Crystal	Space group	System	Method	Remark	Result	measured
IrSn2	Fm-3m	V substituting for Sn, 1 in 16	r2SCAN	-	density of states within about 0.4 eV of the Fermi energy 0.398 states/eV per atom	-
Sc3MoN4	P2/c	(010) surface, 12.4 Å film	HSE06	-	calculated minimum vertical band gap 0.300 eV	-
2H-metallic silver (10-11) surface	-	6.6 Å film	SCC-DFTB (tight binding)	-	surface formation energy 1.18 J/m2	Ag (Fm-3m): mean surface energy 1.14 J/m² (crystal-vapor)
BaGa3Al4	P4/mmm	Ca substituting for Ba, 1 in 4	r2SCAN	-	substitutional energy 0.55 eV	-
Y2Sc3AlN6	Pm	neutral Y vacancy (site 1 of 2), 24-atom cell, from the pure elements	PET-MAD-S 1.6 (machine-learned potential)	-	E_form 8.44 eV	-
N2 V3	R-3c, #167	-	PET-OMAD-S (machine-learned potential)	-	Hill shear modulus 106.2 GPa; VRH-averaged elastic modulus E 281.6 GPa; elastic tensor component C11 417.1 GPa; elastic tensor component C12 165.7 GPa; elastic tensor component C13 221.5 GPa; elastic tensor component C33 379.8 GPa	-
Fe2Au4Pd3	C2/m	-	HSE06	-	density of states within about 0.4 eV of the Fermi energy 0.300 states/eV per atom; spin polarisation in the vicinity of the Fermi level -15.83 %; largest local spin magnetic moment μ_spin 3.654 Bohr magnetons	-
Ca6 Ir1 Sr2	Fm-3m, #225	-	PBEsol	-	density of states within about 0.4 eV of the Fermi energy 0.893 states/eV per atom	-
CoNi2Al4	R-3m	-	rev-vdW-DF2	-	density of states within about 0.2 eV of the Fermi energy 0.277 states/eV per atom	-
Zn3Tl2Se6	R3	-	WC	-	V/N 26.0 A^3/atom	-
Al1 C4 Ta2 Ti1	P2/m, #10	neutral antisite Ta on the Ti sublattice (Ta_Ti), 32-atom cell, from the pure elements	r2SCAN+rVV10	doubtful	E_form 0.67 eV	-
InTe (indium(II) telluride)	Fm-3m, #225	Pt-on-In substitution (Pt_In), 1 in 16	HSE06	-	density of states within about 0.4 eV of the Fermi energy 0.375 states/eV per atom	-
Mg3 Zn2	C2/m, #12	Al-on-Zn substitution (Al_Zn), 1 in 12	r2SCAN+SOC	doubtful: it includes the strain energy of another functional's geometry	substitutional energy 0.32 eV	-
A15 Nb3Si	Pm-3n, #223	Sb-on-Nb substitution (Sb_Nb), 1 in 24	optB86b-vdW	-	density of states within about 0.4 eV of the Fermi energy 0.846 states/eV per atom	-
FrAt	Pm-3m	neutral Fr interstitial, 32-atom cell	HLE17	doubtful: the moment doesn't fit the electron count, so bands are partly filled on this k-mesh	cell spin magnetic moment 0.760 Bohr magnetons; largest local spin magnetic moment μ_spin 0.059 Bohr magnetons	-
RaMnSbF	P4/nmm	(101) surface, 8.2 Å film	PBEsol	not the ground state	surface formation energy 0.61 J/m2	-
La2Pd4P3	I-4m2	(100) surface, 6.2 Å film	MACE-MPA-0 (machine-learned potential)	-	surface formation energy 1.23 J/m2	-
Br5 In1 K4 (001) surface	I4/m, #87	6.5 Å film	PBEsol	-	surface formation energy 0.11 J/m2	-
Fe1 Ga1 Mn1 V1 (110) surface	F-43m, #216	8.0 Å film	r2SCAN	doubtful	avg. NN distance rNN 2.510 angstrom; separation of the film's two opposite outermost atomic planes 6.695 angstrom; min. internuclear distance 2.408 angstrom	-
Be1 Cd2 Mg1 Te4 (010) surface	Cm, #8	11.0 Å film	r2SCAN+rVV10	-	valence band maximum below the vacuum level 5.63 eV	-
Bi1 Cu1	Pmma, #51	nanosheet, 2 layers	BEEF-vdW	doubtful	density of states within about 0.2 eV of the Fermi energy 0.267 states/eV per atom	-
Ag2 Ga1 S4 Sr1	I-42m, #121	-	PBEsol	-	V/N 20.9 A^3/atom	-
Al2B3N5	I-4m2	Si substituting for B (site 2 of 2), 16.7% Si	r2SCAN	-	lattice parameter along the a axis 2.791 angstrom; c lattice constant 20.28 angstrom; ⟨d⟩ from the doped site to its 4 NNs 1.760 angstrom; ΔV/V (per-atom volumes) 4.454 %	-
Al2 As1 P1 (100) surface	Pca21, #29	3.4 Å film	SCAN	doubtful: it includes the strain energy of another functional's geometry	surface formation energy 0.49 J/m2	-
In5AlP6	C2	-	DD-RSH-CAM	-	calculated largest energy gap near the Fermi level 1.747 eV; calculated E_gap (HOMO-LUMO) 1.747 eV	-
ScV3B8	P6/mmm	neutral Sc vacancy, 48-atom cell	r2SCAN	-	density of states within about 0.4 eV of the Fermi energy 0.301 states/eV per atom	-
As1 In2 P1	Pmm2, #25	neutral In vacancy defect (Vac_In) (site 2 of 5), 32-atom cell, from the pure elements	optB88-vdW	doubtful: it includes the strain energy of another functional's geometry	E_form 3.62 eV	-
Pt1 Ru1	R-3m, #166	-	r2SCAN	-	E_f -0.02 eV atom⁻¹	-
Al3 As1 Ga1 P3 (11-20) surface	P3m1, #156	9.7 Å film	TM	doubtful: it includes the strain energy of another functional's geometry	surface formation energy 0.84 J/m2	-
HfZrCl8	P2	-	PET-OMat-S+D3(BJ) (machine-learned potential)	-	B0 11 GPa	-
Cu9 Ni3 Y1	P-1, #2	-	r2SCAN	-	density of states within about 0.4 eV of the Fermi energy 0.501 states/eV per atom	-
In3 Mg8	C2/m, #12	-	LDA	-	density of states within about 0.4 eV of the Fermi energy 0.401 states/eV per atom	-